[DFT (r2SCAN)] LiZrPtAl (F-43m): cohesive energy with spin-orbit coupling = 4.94 eV/atom
[DFT (r2SCAN)] potassium hexafluorotantalate(V) (KTaF6) (P4_2/mcm): cohesive energy with spin-orbit coupling = 5.22 eV/atom
[r²SCAN+rVV10] Rb3La3HfS8 (R-3m): cohesive energy with spin-orbit coupling = 5.15 eV/atom
[DFT (r2SCAN)] MnSc2HfS6 (R3): cohesive energy with spin-orbit coupling = 5.30 eV/atom